{"compound": "O vacancy close to the interface between SiO2 and the underlying Si3N4", "system": "layer: amorphous Si3N4, distance from interface 1: 0.2 Å, bonded atoms: 2 Si", "method": "TASK", "remark": "one site in one model; one charge is only metastable; the defect moves or rebonds away from this site; the same calculation in HSE06 missed its lab check", "transition level above valence band of amorphous Si3N4 (+1/0) [eV]": -1.13}